DFT results

CaCoAuGe2 (space group F222); r2SCAN meta-GGA (remark: doubtful); V/N 18 Å³/atom
CuTi2SbP2 (space group Pmm2); HSE06 hybrid DFT; V/N 16 Å³/atom